{"formula": "amorphous In-Zn oxide (In:Zn = 5:1)", "case": "O atom (bonded to 4 In; 3.06 Å from the defect) at an O vacancy (charge +2; the missing O was bonded to 3 In; nearest metals In at 2.3 Å, In at 2.4 Å, In at 2.4 Å, In at 3.2 Å and In at 3.5 Å)", "xc": "r²SCAN", "remark": "not checked against measurements; a learned potential made the glass; without the cell's charged background, about 0.2 eV higher per unit of positive charge; with the core hole its sign may differ", "O 1s XPS binding energy shift (initial-state approximation) referenced to the mean of all O sites in the defect-free film [eV]": 0.25, "initial-state O 1s core-level shift (CLS) from the same atom's binding energy in the pristine structure [eV]": 0.18}
{"formula": "amorphous InGaZnO4 (cooled at 3 K/ps)", "case": "O atom (bonded to 2 Ga and 2 Zn; 3.10 Å from the defect) at an O vacancy (charge 0; the missing O was bonded to 2 In and 1 Ga; nearest metals In at 1.4 Å, In at 2.3 Å, Ga at 2.4 Å, In at 3.1 Å and Zn at 3.2 Å)", "xc": "r²SCAN", "remark": "not checked against measurements; a learned potential made the glass; with the core hole its sign may differ", "O 1s XPS binding energy shift (initial-state approximation) referenced to the mean of all O sites in the defect-free film [eV]": 0.47, "initial-state O 1s core-level shift (CLS) from the same atom's binding energy in the pristine structure [eV]": 0.35}
{"formula": "amorphous-phase Ga2O3", "case": "O atom (bonded to 3 Ga; 3.15 Å from the defect) at an O vacancy holding two H (charge +2; as one H on metal and a hydroxyl; the missing O was bonded to 3 Ga; nearest metals Ga at 1.8 Å, Ga at 1.8 Å, Ga at 2.3 Å, Ga at 2.9 Å and Ga at 3.3 Å)", "xc": "r²SCAN", "remark": "not checked against measurements; a learned potential made the glass; without the cell's charged background, about 0.2 eV higher per unit of positive charge; with the core hole its sign may differ", "O 1s XPS binding energy shift (initial-state approximation) referenced to the mean of all O sites in the defect-free film [eV]": -0.19, "initial-state O 1s core-level shift (CLS) from the same atom's binding energy in the pristine structure [eV]": -0.23}
{"formula": "indium zinc oxide (amorphous, 1 In per 5 Zn)", "case": "O atom (bonded to 4 Zn; 2.59 Å from the defect) at an O vacancy holding one H (charge +1; as H on metal; the missing O was bonded to 4 Zn; nearest metals Zn at 1.9 Å, Zn at 2.0 Å, Zn at 2.2 Å, Zn at 2.3 Å and Zn at 2.7 Å)", "xc": "r²SCAN", "remark": "not checked against measurements; a learned potential made the glass; without the cell's charged background, about 0.2 eV higher per unit of positive charge; with the core hole its sign may differ", "O 1s XPS binding energy shift (initial-state approximation) referenced to the mean of all O sites in the defect-free film [eV]": 0.20, "initial-state O 1s core-level shift (CLS) from the same atom's binding energy in the pristine structure [eV]": 0.14}
{"formula": "amorphous 1:2:1 indium-gallium-zinc oxide", "case": "O atom (bonded to 2 In and 2 Zn; 3.93 Å from the defect) at interstitial H (charge -1; as a hydroxyl; nearest metals Ga at 2.3 Å, Ga at 2.3 Å, Zn at 2.8 Å, Zn at 3.0 Å and In at 3.0 Å)", "xc": "r²SCAN", "remark": "not checked against measurements; a learned potential made the glass; metals trap two of the electrons, and in HSE06 such forms are almost never as stable as charge +1; includes a lasting rearrangement of the glass; without the cell's charged background, about 0.2 eV higher per unit of positive charge; with the core hole its sign may differ", "O 1s XPS binding energy shift (initial-state approximation) referenced to the mean of all O sites in the defect-free film [eV]": -0.36, "initial-state O 1s core-level shift (CLS) from the same atom's binding energy in the pristine structure [eV]": 0.09}
{"formula": "indium gallium oxide (amorphous, 1 In per 5 Ga)", "case": "O atom (bonded to 4 Ga; 3.96 Å from the defect) at interstitial H (charge +1; as a hydroxyl; nearest metals Ga at 2.3 Å, Ga at 2.5 Å, Ga at 2.6 Å, Ga at 2.7 Å and Ga at 2.9 Å)", "xc": "r²SCAN", "remark": "not checked against measurements; a learned potential made the glass; without the cell's charged background, about 0.2 eV higher per unit of positive charge; with the core hole its sign may differ", "O 1s XPS binding energy shift (initial-state approximation) referenced to the mean of all O sites in the defect-free film [eV]": 0.60, "initial-state O 1s core-level shift (CLS) from the same atom's binding energy in the pristine structure [eV]": 0.20}
{"formula": "indium gallium oxide (amorphous, 1 In per 1 Ga)", "case": "O atom (bonded to 3 In; 3.44 Å from the defect) at an O vacancy (charge 0; the missing O was bonded to 1 In and 2 Ga; nearest metals In at 1.3 Å, Ga at 1.6 Å, In at 3.5 Å, Ga at 3.5 Å and Ga at 3.5 Å)", "xc": "r²SCAN", "remark": "not checked against measurements; a learned potential made the glass; includes a lasting rearrangement of the glass; with the core hole its sign may differ", "O 1s XPS binding energy shift (initial-state approximation) referenced to the mean of all O sites in the defect-free film [eV]": -0.18, "initial-state O 1s core-level shift (CLS) from the same atom's binding energy in the pristine structure [eV]": -0.11}
{"formula": "indium zinc oxide (amorphous, 2 In per 1 Zn)", "case": "O atom (bonded to 3 In and 1 Zn; 2.90 Å from the defect) at an O vacancy (charge 0; the missing O was bonded to 3 In; nearest metals In at 1.7 Å, In at 2.1 Å, In at 3.4 Å, In at 3.6 Å and In at 3.8 Å)", "xc": "r²SCAN", "remark": "not checked against measurements; a learned potential made the glass; it may ionize in a larger cell; with the core hole its sign may differ", "O 1s XPS binding energy shift (initial-state approximation) referenced to the mean of all O sites in the defect-free film [eV]": -0.16, "initial-state O 1s core-level shift (CLS) from the same atom's binding energy in the pristine structure [eV]": 0.04}
{"formula": "amorphous-phase In2O3", "case": "O atom (bonded to 3 In; 3.63 Å from the defect) at interstitial H (charge +1; as a hydroxyl; nearest metals In at 2.6 Å, In at 2.7 Å, In at 2.8 Å, In at 2.9 Å and In at 2.9 Å)", "xc": "r²SCAN", "remark": "not checked against measurements; a learned potential made the glass; without the cell's charged background, about 0.2 eV higher per unit of positive charge; with the core hole its sign may differ", "O 1s XPS binding energy shift (initial-state approximation) referenced to the mean of all O sites in the defect-free film [eV]": -0.13, "initial-state O 1s core-level shift (CLS) from the same atom's binding energy in the pristine structure [eV]": 0.28}
{"formula": "amorphous 1:1:2 indium-gallium-zinc oxide", "case": "O atom (bonded to 1 Ga and 2 Zn; 2.41 Å from the defect) at interstitial H (charge -1; as H on metal; nearest metals Ga at 1.7 Å, Zn at 1.8 Å, Zn at 2.3 Å, Ga at 2.4 Å and Ga at 3.5 Å)", "xc": "r²SCAN", "remark": "not checked against measurements; a learned potential made the glass; usually not the lowest form at this charge; without the cell's charged background, about 0.2 eV higher per unit of positive charge; with the core hole its sign may differ", "O 1s XPS binding energy shift (initial-state approximation) referenced to the mean of all O sites in the defect-free film [eV]": -0.58, "initial-state O 1s core-level shift (CLS) from the same atom's binding energy in the pristine structure [eV]": -0.30}
{"formula": "amorphous 2:3:1 indium-gallium-zinc oxide", "case": "O atom (bonded to 2 In and 1 Ga; 2.43 Å from the defect) at interstitial H (charge -1; as H on metal; nearest metals In at 1.8 Å, Ga at 1.9 Å, In at 2.5 Å, Zn at 2.6 Å and In at 3.2 Å)", "xc": "r²SCAN", "remark": "not checked against measurements; a learned potential made the glass; usually not the lowest form at this charge; without the cell's charged background, about 0.2 eV higher per unit of positive charge; with the core hole its sign may differ", "O 1s XPS binding energy shift (initial-state approximation) referenced to the mean of all O sites in the defect-free film [eV]": -0.06, "initial-state O 1s core-level shift (CLS) from the same atom's binding energy in the pristine structure [eV]": 0.47}
{"formula": "amorphous 2:1:3 indium-gallium-zinc oxide", "case": "O atom (bonded to 1 In and 3 Zn; 2.90 Å from the defect) at two interstitial H from a split H2 (charge 0; as one H on metal and a hydroxyl; the metals nearest to either H are Zn at 1.7 Å, Zn at 1.8 Å, Zn at 2.2 Å, In at 2.6 Å and In at 2.8 Å)", "xc": "r²SCAN", "remark": "not checked against measurements; a learned potential made the glass; with the core hole its sign may differ", "O 1s XPS binding energy shift (initial-state approximation) referenced to the mean of all O sites in the defect-free film [eV]": -0.03, "initial-state O 1s core-level shift (CLS) from the same atom's binding energy in the pristine structure [eV]": -0.01}